Simulation summary

r²SCAN+rVV10 predicts that IrP2O5 in Cm has a density of 5.49 g cm⁻³, a ΔE vs. competing phases of 96 meV per atom, a cohesive energy of the solid of 5.41 eV/atom and a density of states at the Fermi energy of 0.12 per eV per atom.
r²SCAN predicts that B2C2Mg in Cmce has a magnetic moment of 0.0 μB/atom.
r²SCAN+rVV10 predicts that antimony arsenide in Pbam has a density of 5.94 g cm⁻³, a ΔE vs. competing phases of 28 meV per atom, a cohesive energy of the solid of 2.90 eV/atom and a density of states at the Fermi energy of 0.04 per eV per atom. As measured, SbAs (hexagonal, R-3m) has a density of 6 g/cm³ (298 K).
r²SCAN gives I6Li2Tc in P-31m an average volume per atom of 32 Å³/atom.
r²SCAN+rVV10 predicts that Al2RhSe5 in P2_1/m has an average volume per atom of 24 Å³/atom.
r²SCAN predicts that Cr2Ga3Si in C2/m has an average volume per atom of 15 Å³/atom.
r²SCAN+rVV10 predicts that GeSTe in C2/c has a formation energy per atom of -0.1 eV/atom.
r²SCAN predicts that Cu2O6TiZr in C2/c has a magnetic moment of 0.0 μB/atom.
r²SCAN predicts that HgORb in I4/mmm has a formation energy per atom of -0.9 eV/atom.
r²SCAN gives MnNb2N3 in P63/mmc an average volume per atom of 10 Å³/atom.
optB86b-vdW predicts that HgIn2Te4 in R-3m has a magnetic moment of 0.0 μB/atom.
r²SCAN+rVV10 gives AlCuN2 in I-42d a formation energy per atom of -0.2 eV/atom.
r²SCAN+U gives dinickel trioxide in R-3c an average volume per atom of 9 Å³/atom.
r²SCAN predicts that CrGa2Ni2 in Cmcm has an average volume per atom of 12 Å³/atom.
r²SCAN gives Al6Ba3La6O35Re4Sr6 in Immm an average volume per atom of 13 Å³/atom.
r²SCAN+DMFT at 600 K with a fixed double counting, paramagnetic predicts that Ga2Mn5Ni5 in Amm2 (double counting: fixed, bands: r2scan, kelvin: 600) has an Eg (DMFT, paramagnetic) of 0.0 eV, a maximum single-axis long-lived local moment of the paramagnetic phase from DMFT of 3.63 μ_B and a largest instantaneous local magnetic moment along one axis from DMFT of 3.78 μ_B.
GGA-PBEsol predicts that Fe2NbSn in Fm-3m has a formation energy per atom of -0.1 eV/atom.
r²SCAN predicts that B2FeMn3 in Fmm2 has a formation energy per atom of -0.2 eV/atom.
r²SCAN predicts that BaTe4Ti2 in C2/m (remark: the magnetic order is undecided) has a magnetic moment of 0.3 μB/atom.
r²SCAN predicts that In4LaY in Amm2 has a density of 6.98 g cm⁻³, a ΔE vs. competing phases of 55 meV per atom, a cohesive energy of the solid of 3.52 eV/atom and a density of states at the Fermi energy of 0.47 per eV per atom.
r²SCAN+rVV10 gives BBiMnY2 in P2/c (remark: the magnetic order is undecided) a magnetic moment of 0.2 μB/atom.
r²SCAN gives SrIn2ZrN4 in P3m1 a formation energy per atom of -0.8 eV/atom.
r²SCAN predicts that C2Ga2Mg in P3 has a magnetic moment of 0.0 μB/atom.
r²SCAN predicts that Cr3SiV2 in P-3m1 has a density of 6.26 g cm⁻³, a ΔE vs. competing phases of 51 meV per atom, a cohesive energy of the solid of 4.32 eV/atom and a density of states at the Fermi energy of 0.36 per eV per atom.
r²SCAN+U gives NiO5Sr3 in P-1 an average volume per atom of 14 Å³/atom.
diffusion Monte Carlo on cohesion (with LDA's fixed nodes, against r²SCAN) predicts that rocksalt calcium sulphide in Fm-3m has a ΔE_coh (DMC − DFT) of -0.14 eV/atom.
HSE predicts that K2SrTc2O5F2 in I4/mmm has an average volume per atom of 14 Å³/atom.
r²SCAN+U predicts that CoF6Nb in P-1 has a magnetic moment of 0.0 μB/atom.
r²SCAN gives silver metasilicate in Aem2 a density of 5.78 g cm⁻³ and a ΔE vs. competing phases of 101 meV per atom. In experiments on Ag2SiO3 (orthorhombic, P212121), the density is 6.07 g/cm³.
r²SCAN gives AsPtY in P6_3/mmc an average volume per atom of 20 Å³/atom.
r²SCAN predicts that B6Co12GeNi10 in Fm-3m has a maximum atomic magnetic moment μ_max of 1.62 μ_B, a saturation magnetization of 0.90 T, a magnitude of the spin polarization at the Fermi level of 56 % and an E(lowest non-FM order) − E(FM) of 49.9 meV per magnetic atom.
r²SCAN gives Al4CoFe3 in I4/mmm a shear elastic modulus of 88 GPa and a Young's modulus of elasticity of 217 GPa.